{"compound": "CaCeAg2Br8", "space_group": "P2/m", "method": "r²SCAN+rVV10 shifted to the HSE06 gap", "calculated absorption onset relative to the band gap [eV]": 0.03, "threshold energy for direct absorption of 10 per micrometer [eV]": 1.53, "α_direct at λ = 589 nm [per μm]": 18, "ideal PCE at 0.5 μm absorber thickness (direct transitions only) [%]": 31.8}
{"compound": "CoRhGe", "space_group": "P4/nmm", "method": "DFT-r2SCAN", "second-order elastic constant C11 [GPa]": 232, "second-order elastic constant C12 [GPa]": 207, "second-order elastic constant C13 [GPa]": 147, "second-order elastic constant C33 [GPa]": 312, "second-order elastic constant C44 [GPa]": 63.8, "second-order elastic constant C66 [GPa]": 125}
{"compound": "PdTeI2", "space_group": "P-1, No. 2", "method": "DFT-HSE06", "calculated minimum direct energy gap [eV]": 1.13, "calculated band gap with SOC [eV]": 0.49, "calculated E_g^dir (with SOC) [eV]": 1.11}
{"compound": "In2Pd3Ti", "space_group": "P4/mmm, No. 123", "method": "DFT-r2SCAN", "titanium 3d occupation number per atom": 2.7, "occupied Ti 3d band center relative to the Fermi level [eV]": -2.41, "palladium 4d occupation number per atom": 9.3, "occupied Pd 4d band center relative to the Fermi level [eV]": -3.60, "indium 5s occupation number per atom": 1.0, "occupied In 5s band center relative to the Fermi level [eV]": -6.52}
{"compound": "HfCaTlF7", "space_group": "Cmcm, No. 63", "method": "DFT-r2SCAN", "mean atomic volume [A^3/atom]": 16.2}
{"compound": "Au3Mg2Sc", "space_group": "P4/mmm, No. 123", "method": "DFT-r2SCAN", "mean atomic volume [A^3/atom]": 18.1}
{"compound": "KFeBr3", "space_group": "Pnma", "experiment": "ordered moment = 3.7 μB (for Fe, neutron diffraction)", "method": "DFT-HSE06", "largest sphere-integrated Fe moment magnitude [μ_B]": 3.61}
{"compound": "MnPtSnO6", "space_group": "P42nm", "method": "r²SCAN+U", "modulus of elasticity in shear [GPa]": 78.4, "Young's modulus (Y) [GPa]": 211, "Poisson ratio (ν)": 0.35, "crystal density [g/cm³]": 7.97, "bulk modulus (K) [GPa]": 226, "A^U": 9.3}
{"compound": "MnTlSbTe3", "space_group": "P2_1/m, No. 11", "method": "DFT-r2SCAN", "T_CW [K]": -769, "lowest magnon velocity [km s⁻¹]": 2.8}
{"compound": "Sn2Mg4Ba", "space_group": "P4_2/mnm, No. 136", "method": "DFT-r2SCAN", "density of electronic states at ε_F [per eV per atom]": 0.40}
{"compound": "YLiCsI5", "space_group": "C2/c, No. 15", "method": "r²SCAN+rVV10", "principal component of the electric field gradient at the cesium site [×10²¹ V/m²]": 6.03, "(V_xx − V_yy)/V_zz at the Cs site": 0.61, "absolute value of eQV_zz/h at the cesium nucleus [MHz]": 0.500, "max. NQR freq. (Cs) [MHz]": 0.103, "principal component of the electric field gradient at the lithium site [×10²¹ V/m²]": -0.028, "(V_xx − V_yy)/V_zz at the Li site": 0.39}
{"compound": "CrMnSr2O6", "space_group": "P4/mmm, No. 123", "method": "r²SCAN+U", "resistivity × MFP, worst axis [×10⁻¹⁶ Ω m²]": 62.3, "transport spin polarization [%]": -100}
{"compound": "KTlUBr6", "space_group": "P-31c", "method": "DFT-HSE06", "calculated bandgap energy [eV]": 2.95}
{"compound": "AgTiO5P", "space_group": "C2/c, No. 15", "method": "DFT-HSE06", "calculated bandgap energy [eV]": 3.07}
{"compound": "FrNiC2O6", "space_group": "R-3, No. 148", "method": "r²SCAN+U", "shortest C–O distance [Å]": 1.28, "shortest Ni–O distance [Å]": 2.03, "shortest Fr–O distance [Å]": 3.10}
{"compound": "InAu2Ca5", "space_group": "I4/mcm, No. 140", "method": "DFT-r2SCAN", "avg. Bader charge (Ca) [e]": 1.31, "avg. Bader charge (Au) [e]": -1.88, "avg. Bader charge (In) [e]": -2.78}